DFT results

Rb₄ZnSb₂ (space group R-3m)
functional: r²SCAN
volumetric mass density: 3.230 g cm⁻³
mean NN distance: 3.204 Å
length of lattice vector a: 6.255 Å
length of lattice vector c: 29.62 Å
first-shell ⟨d⟩ at the Rb site: 4.115 Å